bare buckled-dimer Si(100)-p(2×2) + F (1.7 nm⁻²), recoil ejection of F from the surface, 1.18 nm² slab at 0 K, outermost F launched along the outward normal, 1 bond to substrate Si by r2SCAN (remark: Bader's method divides the host's own bonds unreliably) => pre-recoil average Bader net charge of the silicon atoms bonded to it 0.79 e